gaseous GeMe3(SMe), name: (methanethiolato)trimethylgermane | ωB97X-D3(BJ) | germanium–carbon distance (centre to ligand): 1.945 Å | interatomic distance d(Ge-S): 2.221 Å | minimum C-Ge-C angle: 110 degrees | widest angle at germanium between two Ge–C bonds: 111 degrees | C-Ge-S bond angle (min.): 105 degrees | widest angle at germanium between Ge–C and Ge–S bonds: 109 degrees
β-Ga2O3 (C2/m) with Zr on 1.67% of the Ga sites (6.3×10²⁰ cm⁻³), periodic array of neutral dopants, site beside 6 O, at the undoped r2SCAN lattice, no spin-orbit coupling | LAK on r2SCAN geometries (remark: the same calculation in HSE06 missed its lab check) | computed ΔE$_{g}$ (undoped host, same electron density, jellium background): -0.003 eV | optical band gap widening (undoped host, same electron concentration, jellium background): 0.826 eV | optical effective mass of the undoped host with the same number of electrons added in a jellium background: 0.393 mₑ | unscreened ω$_{p}$ of the jellium-compensated pristine host at equal electron concentration: 1.49 eV
B at the Σ13 (431)[-111] symmetric tilt grain boundary in bcc Mo, interstitial, 3.95 solute atoms per nm² | r2SCAN + Landauer transport (remark: this method missed its lab check on pure metals' clean boundaries; the solute changed the boundary's structure; may not be converged) | additional specific resistance due to the solute: -0.033 fΩ m² | specific resistance: 0.777 fΩ m² | mean electron reflectivity: 47.9 % | Landauer G/A: 0.6162 ×10¹⁵ S/m²
gas-phase reaction [AgH]2 → 2 AgH | ωB97M-V//PBE0-D3(BJ) (remark: not checked against measurements) | dissociation enthalpy (T = 298 K): 106.0 kJ/mol | reaction Gibbs energy, Δ$_{r}$G, at T = 298 K and p = 1 bar: 73 kJ/mol | reaction Gibbs energy, Δ$_{r}$G, at T = 500 K and p = 1 bar: 50 kJ/mol | reaction Gibbs energy, Δ$_{r}$G, at T = 700 K and p = 1 bar: 28 kJ/mol
dissociative electron attachment to gas-phase RhBr(CO) yielding Br⁻ and Rh(CO) | ωB97M-V//ωB97X-D3(BJ) (remark: not checked against measurements) | minimum energy thermochemically required for the reaction at 0 K: -0.54 eV
aqueous [WO3F(OH)]²⁻, distorted trigonal bipyramidal, singlet | B3LYP-D4/C-PCM with no outer waters | length of the W–F bond: 2.105 Å | tungsten–oxo bond distance: 1.780 Å | W–OH bond length: 2.006 Å
bare Ru(0001) surface, reaction Hf(NMe2)4 → C8H23HfN4* + H* (by C-H scission; Hf(NMe2)4 = tetrakis(dimethylamido)hafnium) at a full inhibitor layer of C6H6 (bound by C6H6 → C6H6*; 2.5 per nm²), less one molecule per cell,, supercell area of 1.57 nm² | r2SCAN+rVV10 (remark: an unconfirmed saddle; the inhibitors move aside, over an unknown barrier) | transition-state C–H distance (reacting atoms): 1.59 Å | transition-state H–Ru distance (reacting atoms): 2.16 Å | transition-state C–Ru distance (reacting atoms): 2.44 Å
cleavage of iodine from surface-bound AlFI, with AlF and I both staying adsorbed, on Al$_{3}$Ti(110) terminated by aluminum | optB88-vdW//rev-vdW-DF2 (remark: the same calculation in rev-vdW-DF2 missed its lab check; the top lies below the separated reactants or products) | activation energy (E$_{a}$) relative to the adsorbed reactant state: 0.25 eV